When (1-ethyl-1,4-cyclohexadiene)(ethylbenzene)ruthenium adsorbed on a full inhibitor layer of acetylacetone (enol) (bound by Hacac → C5H7O2* + ½ H2; 2.5 per nm²), less one molecule per cell, on bare Ru(0001) (1.57 nm² cell) is calculated with rev-vdW-DF2//r2SCAN+rVV10 (remark: not checked against measurements), the molecular adsorption energy (negative if bound) is -1.02 eV.

We ran DD-PBE0 on F_O in amorphous In-Ga oxide (In:Ga = 1:2) (3-fold O site, pre-defect bonds to Ga of 1.86/1.87/2.06 Å) (remark: a learned potential made the glass; not checked against measurements; one site in one model; includes a lasting rearrangement of the glass) and found that its transition level below conduction band (+1/-1) is -0.54 eV.

When gaseous SF4 (name: sulfur tetrafluoride) is calculated with PBE0-D3(BJ)//ωB97X-D3(BJ) (remark: not checked against measurements), the vertical ionization energy is 12.59 eV and the anion vertical detachment energy is 4.15 eV.

We ran LAK on r2SCAN geometries on an O atom (bonded to 1 In, 2 Ga and 1 Zn at 1.88 to 2.28 Å) in amorphous InGaZnO_x (In/Ga/Zn molar ratio 1/3/2) (quenched sample no. 3, free of defects) (remark: such values missed their lab check; a learned potential made the glass) and found that its quadrupole coupling C_Q of ¹⁷O is 1.80 MHz.

When *CH3F → *CH3 + *F over Mo(110) is calculated with RPBE//rev-vdW-DF2, the activation barrier from the adsorbed reactant is 0.80 eV and the energy of the transition state relative to the gas-phase reactant is 0.88 eV.

When the gas-phase dissociative electron attachment e⁻ + Si(NMe2)2(NEtMe) → Si(NMe2)(NEtMe) + NMe2⁻ is calculated with PBE0-D3(BJ)//ωB97X-D3(BJ) (remark: not checked against measurements), the thermochemical threshold energy at 0 K is 1.62 eV.

When the reaction SiHCl3* → SiHCl2* + Cl* on Si-terminated TiSi(210) (axes b < c < a) is calculated with harmonic transition-state theory on r2SCAN+rVV10//rev-vdW-DF2 (remark: the same calculation in rev-vdW-DF2 missed its lab check on barriers; the barrier may be too low, as DFT didn't follow the whole path), the log10 of the forward rate constant in s⁻¹ (200 °C) is 9.4, the log10 of the forward rate constant in s⁻¹ (300 °C) is 10.0, the log10 of the forward rate constant in s⁻¹ (400 °C) is 10.4, the log10 of the backward rate constant in s⁻¹ (300 °C, per site at unit coverages) is 4.6 and the log10 of the reaction probability per collision from the gas (300 °C) is 0.0.

We ran HSE06 on r2SCAN geometries (VASP) on B substituting for Ga at the (110) antiphase boundary in gallium antimonide (GaSb) [#216] (charge state 0) (remark: not checked against measurements) and found that its segregation energy (on the site nearest the fault plane, negative if bound) is -0.225 eV.

When an In atom (neighbours O at 2.09, 2.13, 2.15, 2.24, 2.26 and 2.31 Å; nearest metal In at 3.25 Å; 3.88 Å from the defect) at an O vacancy (charge +1; the missing O was bonded to 1 In, 1 Ga and 1 Zn; nearest metals Ga at 1.7 Å, Zn at 2.0 Å, In at 2.1 Å, In at 3.2 Å and Zn at 3.5 Å) in amorphous InGaZnO_x (In/Ga/Zn molar ratio 2/3/1) is calculated with r2SCAN meta-GGA (remark: not checked against measurements; a learned potential made the glass; this method's Ga and In couplings were 30 to 70% too small in two measured radicals; the isotropic part lacks core polarization; this form is never the stable one in HSE06), the isotropic ¹¹⁵In hyperfine coupling is 58.1 MHz, the principal ¹¹⁵In hyperfine value (smallest in size) is 55.9 MHz, the principal ¹¹⁵In hyperfine value (middle in size) is 56.2 MHz and the principal ¹¹⁵In hyperfine value (largest in size) is 62.2 MHz.

We ran scalar-relativistic ωB97M-V on a single gas-phase pair of neutral As and Ag atoms (zero of energy at infinitely separated atoms, lowest electronic state obtained) (remark: not checked against measurements) and found that its interaction energy (0.8 Å apart) is 449.7 eV, its interaction energy (0.9 Å apart) is 282.7 eV, its interaction energy (1 Å apart) is 175.6 eV, its interaction energy (1.1 Å apart) is 108.5 eV, its interaction energy (1.2 Å apart) is 67.64 eV and its interaction energy (1.3 Å apart) is 42.33 eV.

When a Ga atom (bonded to 4 O; 3.06 Å from the defect) at an O vacancy (charge +2; the missing O was bonded to 1 Ga and 2 Zn; nearest metals Ga at 2.0 Å, Ga at 3.0 Å, Zn at 3.0 Å, Zn at 3.0 Å and Ga at 3.1 Å) in amorphous InGaZnO4 generated with a cooling rate of 270 K/ps is calculated with r2SCAN meta-GGA (remark: such values missed their lab check; a learned potential made the glass; includes a lasting rearrangement of the glass), the quadrupole coupling C_Q of ⁷¹Ga is 25.6 MHz and the field-gradient asymmetry η is 0.68.

We ran r2SCAN meta-GGA on the H-Na pair (H_i–Na_Cu) in copper(I) oxide (Cu2O) [#224] (charge 0, C1 but nearly Cs symmetry, local vibrational mode: the 2nd highest of 3) and found that its harmonic wavenumber is 816 cm-1.

When H⁻ production by DEA to gas-phase AsO2H with AsO2 as the neutral fragment is calculated with CCSD(T)//ωB97X-D3(BJ) (remark: not checked against measurements), the thermochemical threshold energy at 0 K is 1.82 eV.

When Cd on Si's site in diamond cubic Si [Fd-3m] is calculated with HSE06 hybrid DFT, the emission width at 300 K (electron capture at charge 0) is 0.23 eV.

When the fourth transition state in the aqueous cleavage of the Si-Si bond of SiHF2-SiH3 (a cluster model of silicon) by F⁻ (3 further explicit waters, etchant at 1 mol/L, associative path; at this point: 2 H transfers) is calculated with B3LYP-D4/C-PCM, the Si-Si distance (bond to the leaving group) is 6.046 Å and the magnitude of the imaginary frequency is 496 cm-1.

We ran r2SCAN meta-GGA on an O atom (bonded to 3 In and 1 Zn; 2.88 Å from the defect) at interstitial H (charge +1; as a hydroxyl; nearest metals Zn at 2.2 Å, Zn at 2.3 Å, In at 2.7 Å, In at 2.7 Å and In at 2.8 Å) in amorphous InGaZnO_x (In/Ga/Zn molar ratio 4/1/1) (remark: such values missed their lab check; a learned potential made the glass; includes a lasting rearrangement of the glass; the sign means little, as η is near 1) and found that its quadrupole coupling C_Q of ¹⁷O is 2.01 MHz and its field-gradient asymmetry η is 1.